Simulation summary

Within HSE, Zn2Co2Si (P-3m1) is found to have a computed electronic band gap of 0.00 eV. GaIn5As2Sb4 (C2) (+3% biaxial strain in the (001) plane) was studied in HSE, where its computed electronic band gap equals 0.00 eV. Within r²SCAN, AuLa2Ge (Amm2) is found to have a computed electronic band gap of 0.00 eV. Within HSE, CuAuRb2Se2 (C2/m) (-2% uniaxial strain along [001]) is found to have a computed electronic band gap of 2.26 eV. Within HSE, ordered Rb0.5K0.5CuO (Amm2) is found to have a computed electronic band gap of 2.49 eV. Within DD-RSH-CAM, AuBr (C2/m) (on the lattice of AuI) is found to have a computed electronic band gap of 2.99 eV. WTa2Si6 (C222) was studied in r2SCAN-L, where its computed electronic band gap equals 0.00 eV. SrCa2SSe2 (Immm) (-2.4% biaxial strain in the (001) plane) was studied in GW (G0W0@r2SCAN), where its computed electronic band gap equals 3.55 eV. ordered HgGe0.5Si0.5As2 (I-4) (+2% uniaxial strain along [001], other dimensions held) was studied in SOGGA, where its computed electronic band gap equals 0.00 eV. Within HSE, ordered In0.8Ga0.2Sb (I-4) is found to have a computed electronic band gap of 0.32 eV. Experiment gives In0.8Ga0.2Sb (alloy, F-43m) a band gap of 0.23 eV (polycrystal, 300 K, electrical and optical). MgBa2H6 (Fm-3m) was studied in r2SCAN+D3(BJ), where its computed electronic band gap equals 2.97 eV. hexagonal Sb2Te (P-3m1) (+1.5% biaxial strain in the (10-10) plane) was studied in HSE06+D3(BJ), where its computed electronic band gap equals 0.00 eV. Al2In2NP3 (Amm2) (-3% biaxial strain in the (001) plane) was studied in mBJ, where its computed electronic band gap equals 0.00 eV. Within HSE, AgCuCl6 (P312) is found to have a computed electronic band gap of 0.00 eV. Within GGA-PBEsol, CdK2Cs2P2 (R-3m) is found to have a computed electronic band gap of 0.76 eV. vacancy-ordered double perovskite SnCs2Br6 (Fm-3m) was studied in HSE, where its computed electronic band gap equals 2.52 eV.